1. RbCuMnSe2 (space group I-4m2): r2SCAN meta-GGA size of the Cu NMR quadrupolar coupling CQ 1.60 MHz, max. NQR freq. (Cu) 0.801 MHz, EFG Vzz (Mn) 1.04 ×10²¹ V/m², ηQ(Mn) 0.00, size of the Mn NMR quadrupolar coupling CQ 8.32 MHz, max. NQR freq. (Mn) 2.50 MHz
2. orthorhombic LiBaAuSe2 (space group #67): r2SCAN+rVV10 size of the Ba NMR quadrupolar coupling CQ 8.19 MHz, max. NQR freq. (Ba) 4.35 MHz, EFG Vzz (Se) 19.0 ×10²¹ V/m², ηQ(Se) 0.16
3. orthorhombic CuGe2As3 (space group #44): r2SCAN meta-GGA size of the Ge NMR quadrupolar coupling CQ 20.5 MHz, max. NQR freq. (Ge) 3.39 MHz
4. trigonal SrPdV2O8 (space group #164): r2SCAN meta-GGA size of the V NMR quadrupolar coupling CQ 0.623 MHz, max. NQR freq. (V) 0.134 MHz